Computed values

## chlorine-terminated monoclinic HfO$_2$($\bar{1}$11) (2.3 terminal Cl/nm², 6.9 bridging Cl/nm²), surface Hf atom (bonded to 4 O and 3 Cl, and to O of the adsorbate; 1.9 Å below the adsorbate-free surface's top heavy atom) beside intact adsorbed MeOH, coverage 0.76 × 10¹⁴ cm⁻²
HSE06 ΔSCF on r²SCAN+rVV10 geometries results
remark: its lab check passed, but had no case like this; its calibration, in a metal, may not carry over; less sure for a transition metal in a compound
binding energy E$_b$ of the hafnium 4f7/2 level with respect to the vacuum level of the surface without adsorbates (calibrated to one measured line): 23.51 eV